First-principles data

Within rev-vdW-DF2, the decomposition of surface-bound OCCH₂CC(O)O to surface-bound CCH₂CC(O)O and oxygen adatom on Ir(100) is found to have an O-C separation at the saddle point for the dissociating bond of 1.89 angstrom, a ν_imag of the transition state (magnitude, slab frozen) of 434 cm^-1, a total net Bader charge of the adsorbed species in the TS geometry of -1.44 e and a zero-point energy correction to the forward activation energy of -0.06 eV.